crystal; space group; method; states at the Fermi level [per eV per atom]
tetragonal V₅B₂Sb; I4/mcm; r²SCAN; 0.41
orthorhombic TlGaGeTe₃; Cmcm; r2SCAN+rVV10; 0.015
orthorhombic Y₆Pd₂Ag; Immm; r²SCAN; 0.95
orthorhombic Ta₂NbSi₆; C222; r²SCAN; 0.32